Simulation summary

At the r2SCAN+rVV10 level, Ho2SnI2 (R-3m, rhombohedral) shows a ΔEf of -1.29 eV atom⁻¹.